Simulation summary

Formula  Space group  System  Functional  Remark  Result
CsCNSe  Pnma, #62  (010)-oriented surface, thickness t = 9.5 Å  WC  -  valence band maximum below the vacuum level 4.99 eV
Y3AuZn2  P-3m1  Ni substituting for Au, 1 in 6  DFT-r2SCAN  -  unit-cell parameter a 5.030 angstrom; unit cell dimension c 6.172 angstrom; average distance from the impurity site to the 8 nearest atoms 3.005 angstrom; ΔV/V (per-atom volumes) -1.039 %
Ru<sub>4</sub>CuAl<sub>5</sub>  P4/mmm, #123  -  BEEF-vdW  -  calculated bandgap 0.00 eV
Hf<sub>6</sub>PtSe<sub>2</sub>  P31m, #157  S at the Se position, 1 out of 12  GAM  -  average DOS within approximately ±0.4 eV of the Fermi level 0.612 states/eV per atom
Pt<sub>2</sub>Pd  I4/mmm, #139  neutral vacancy on the Pd sublattice, 27-site supercell  DFT (LDA)  -  average DOS within approximately ±0.4 eV of the Fermi level 1.534 states/eV per atom
Pb<sub>8</sub>Se<sub>3</sub>Te<sub>5</sub>  P2/m, #10  neutral native Se interstitial, pure-element reservoirs, 32-atom supercell  r2SCAN+rVV10  -  formation enthalpy 1.68 eV
Ti<sub>3</sub>Ta<sub>3</sub>Ge<sub>4</sub>  C2, #5  neutral Ge antisite on the Ta site (6-fold site), 30-site supercell  N12  -  average DOS within approximately ±0.4 eV of the Fermi level 0.506 states/eV per atom
famatinite (Cu<sub>3</sub>SbS<sub>4</sub>)  -  vanadium at the Sb position, 1 out of 4  BEEF-vdW  doubtful: the average over energy may be far from the value at the Fermi level itself, and can even change the other way  average DOS within approximately ±0.4 eV of the Fermi level 0.335 states/eV per atom
NbPt<sub>2</sub>  Immm, #71  (100)-oriented surface, thickness t = 4.2 Å  DFT-HSE06  -  average DOS within approximately ±0.2 eV of the Fermi level 0.850 states/eV per atom
TiIr5  Cmmm  (010) surface, 11.6 Å film  DFT-r2SCAN  -  average nearest-neighbor distance ⟨d<sub>NN</sub>⟩ 2.645 angstrom; slab thickness between the outermost nuclei 9.474 angstrom; smallest interatomic separation 2.600 angstrom
LaYNi<sub>4</sub>Ga<sub>2</sub>  P-6m2, #187  Cu at the Ni position (next to 3 Ga, 1 La, 3 Ni and 3 Y), 1 out of 16  DFT-HSE06  -  average DOS within approximately ±0.4 eV of the Fermi level 0.443 states/eV per atom
Ca4PtAu  P4/mmm  (101) surface, 4.0 Å film  DFT-PBEsol  -  vacuum work function 2.63 eV